First-principles data

a-HfO2 (6.7 OH/nm²), band of the antisymmetric Si-C stretch of CH3 bonded to Si (mixed with the rock of CH3 bonded to Si; 2 modes per cell) at the reacting site after the step O-H* + SiMe3(NMe2) → O-SiMe3* + HNMe2, 1.2 nm² supercell
functional: rev-vdW-DF2
remark: such values missed their lab check in r2SCAN+rVV10; one small patch, and a learned potential made the glass; the product may have lower forms
ω_harm (intensity-weighted mean): 660 cm-1

interstitial hydrogen in amorphous indium silicon oxide (In:Si = 5:1), realization no. 2 of the 155-atom cell
functional: DD-PBE0 + transition-state theory with r2SCAN prefactors
remark: a learned potential made the glass; the activation energy is too high, to judge by measurements on In-Ga-Zn oxides
common logarithm of the defect's diffusion coefficient in cm² s⁻¹, charge state +1, 100 °C: -18.9
common logarithm of the defect's diffusion coefficient in cm² s⁻¹, charge state +1, 200 °C: -15.2
common logarithm of the defect's diffusion coefficient in cm² s⁻¹, charge state +1, 300 °C: -12.7
common logarithm of the defect's diffusion coefficient in cm² s⁻¹, charge state +1, 400 °C: -11.1

Si2Cl6(ads) on NbSi2(10-12) (Si-term., 6.5 CH3/nm² preadsorbed), 1.53 nm² surface supercell
functional: r2SCAN+rVV10//rev-vdW-DF2
remark: the same calculation in rev-vdW-DF2 missed its lab check on clean surfaces; the surface itself rearranges; may include a further rebuilding of the surface
E_ads (negative if bound): -0.52 eV
E_ads − E_ads(clean surface), positive if weaker: 0.02 eV

gas-phase dissociation GeCl2(PMe3) → GeCl2 + PMe3
functional: CCSD(T)//ωB97X-D3(BJ)
remark: not checked against measurements
dissociation energy at 0 K: 1.10 eV

amorphous ternary oxide containing gallium and zinc in a mole ratio of 1 to 2, O atom (bonded to 1 Ga and 2 Zn; 3.73 Å from the defect) at an O vacancy (charge +2; the missing O was bonded to 1 Ga and 2 Zn; nearest metals Zn at 2.0 Å, Ga at 2.0 Å, Zn at 2.2 Å, Ga at 3.2 Å and Zn at 3.2 Å)
functional: HSE06 on r2SCAN geometries
remark: such values missed their lab check; a learned potential made the glass; includes a lasting rearrangement of the glass
C_Q(¹⁷O): 5.60 MHz

2H-aluminum nitride, Zr–Sc complex (Zr_Al–Sc_Al), charge -1, spin 1, about Cs symmetry, nucleus: N with 2 Al at 1.80 Å, 1 Zr at 2.09 Å and 1 Sc at 2.12 Å, 2.09 Å from the atom with the most spin
functional: PBEsol on HSE06 geometries
isotropic part of the nitrogen-14 hyperfine tensor: -2.31 MHz
dipolar hyperfine coupling T of ¹⁴N (A∥ = A_iso + 2T): -0.64 MHz
site spin magnetisation (Voronoi-cell integration): 0.089 electrons

a-InGaZnO4 cooled at a rate of 3 × 10¹² K/s, In atom (neighbours O at 2.14, 2.18, 2.19, 2.41 and 2.43 Å; H at 1.78 Å; nearest metal Ga at 3.20 Å; 1.78 Å from the defect) at an O vacancy holding one H (charge -1; as H on metal; the missing O was bonded to 1 In, 1 Ga and 1 Zn; nearest metals Zn at 1.7 Å, In at 2.0 Å, Ga at 2.6 Å, Ga at 3.4 Å and Ga at 3.6 Å)
functional: r2SCAN meta-GGA
remark: such values missed their lab check, which had only other elements; a learned potential made the glass; metals trap two of the electrons, and in HSE06 such forms are almost never as stable as charge +1
¹¹⁵In quadrupolar coupling constant C_Q: -355 MHz
EFG asymmetry parameter η: 0.16

amorphous organosilicate dielectric (SiCOH) averaging 0.33 methyl groups per silicon atom (simulated as Si30C10O55H30), reaction Si-O + H2S → Si-SH + H-O of one molecule with one Si-O bond, single typical site: bond length 1.6 Å, Si under attack with 4 O neighbors, departing O with 2 Si neighbors and a bond angle of 145°
functional: PBE0-D3(BJ) on r2SCAN+rVV10 geometries
remark: barely checked against measurements; the glass is a bond-switching model; probably about 0.2 eV too low, to judge by coupled cluster on molecules
relative TS energy ΔETS (w.r.t. the gas-phase reactant and guest-free glass): 2.44 eV
barrier to reaction from the molecule's energetically most favourable state beside the bond: 2.80 eV

GeSe2 with an amorphous structure, reaction Ge-Se + H2S → Ge-SH + H-Se of one molecule with one Ge-Se bond, at one Ge–Se–Ge linkage of 81°, 2.38 Å breaking bond selected for a low-energy final state, target Ge bonded to 4 Se, leaving Se to 2 Ge
functional: transition-state theory on r2SCAN+rVV10
remark: not checked against measurements; a learned potential made the glass; no tunnelling or back reaction
log10 prefactor (s⁻¹, incl. ZPE term, 25 °C): 12.1
log10 of the first-order rate constant in s⁻¹ at 400 °C for a molecule adjacent to the bond: 2.2
log10 of the reaction rate per bond in s⁻¹ at 400 °C, in equilibrium with the gas at 1 bar: -1.6
log10 prefactor (s⁻¹, incl. ZPE term, 400 °C): 11.6
log10 of the first-order rate constant in s⁻¹ at 900 °C for a molecule adjacent to the bond: 6.0
log10 of the reaction rate per bond in s⁻¹ at 900 °C, in equilibrium with the gas at 1 bar: 1.3

rutile SnO2 [P42/mnm], Ga on Sn's site next to N on O's site, charge +4, C1 symmetry, atom: the defect's N, with 2 O as neighbours
functional: r2SCAN meta-GGA
angle between two N–O bonds at the central nitrogen atom: 115 deg

vacant Ga site with added H near the interface between amorphous HfO2 and the amorphous InGaZnO4 beneath it, in the amorphous InGaZnO4, 1.0 Å away from interface 1
functional: HSE06 hybrid DFT
remark: one site in one model; includes a wider rearrangement of the stack; an unsure charge correction; a broken-symmetry spin state; its depth differs with its charge; this method missed its lab check
defect level (+4/+1) above EV of a-InGaZnO4: 1.31 eV

amorphous Ga2O3, Ga atom (bonded to 4 O; 3.77 Å from the defect) at interstitial H (charge +1; as a hydroxyl; nearest metals Ga at 2.4 Å, Ga at 2.5 Å, Ga at 2.7 Å, Ga at 3.0 Å and Ga at 3.5 Å)
functional: LAK on r2SCAN geometries
remark: such values missed their lab check; a learned potential made the glass; includes a lasting rearrangement of the glass
C_Q (e²qQ/h) of ⁷¹Ga: 19.9 MHz

Al3Hf [I4/mmm], freestanding 0.7 nm (112) film, D022-type, 3 atomic planes
functional: RPBE on rescaled r2SCAN geometries
remark: this method missed its lab check on elements' work functions
workfunction ϕ: 3.92 eV

Al(111) with no preadsorbed species, band of the Al-Cl stretch of Cl bonded to Al (one mode per cell) at the reacting site before the step MoCl4* → MoCl3* + Cl* (earlier: MoCl5 dissociates at its bond to Cl), 1.1 nm² supercell
functional: rev-vdW-DF2
remark: such values missed their lab check in r2SCAN+rVV10
vibrational frequency in the harmonic approximation: 426 cm-1

wurtzite-phase Al0.86B0.14N (0001) layer between two grounded Si-terminated NiSi2 (111) contacts, 8 cation planes, zigzag-chain alloy, strained fluorite-type NiSi2 electrodes, atomically sharp interfaces, single domain
functional: r2SCAN+rVV10
remark: not checked against measurements; the electrode is strained by up to 5.8%; an electrode reconstructed
out-of-plane polarization change ΔPz from the layered hexagonal phase to the film-center structure at zero field: 140.7 μC/cm²
electric displacement D at the film center: 142.5 μC/cm²
out-of-plane strain at the film center relative to bulk with the same in-plane lattice parameters: 0.2 %

(101) surface of α-cristobalite SiO2 with a single-silanol density of 4.9 nm⁻², C atom (in C8H21HfO4; bonded to 3 H and C; C-C 1.51 Å; one of 2 alike) of reacted Hf(OEt)4 (turned into C8H21HfO4 (with H from the slab, on O)), adsorbed at an areal density of 0.61/nm²
functional: r2SCAN ΔSCF on r2SCAN+rVV10 geometries
remark: not checked against measurements; other products may be lower
core-level C 1s binding-energy shift (relative to C bonded to 3 H and C in gaseous Hf(OEt)4): 0.04 eV